| Crystal | Case | Method | Remark | ω_harm (intensity-weighted mean) [cm-1] | Harmonic frequency of the deuterated isotopologue (D replacing H) [cm-1] |
|---|---|---|---|---|---|
| α-cristobalite SiO2(101) with 4.9 single silanols per nm² | band of the O-H stretch of weakly hydrogen-bonded OH bonded to Si (the lower in wavenumber of 2 such; 2 modes per cell) at the reacting site before the step O-H* + SiMe2(NMe2)2 → O-SiMe(NMe2)2* + CH4, 1.6 nm² cell | r2SCAN+rVV10 | such values missed their lab check in r2SCAN+rVV10 | 3697 | 2693 |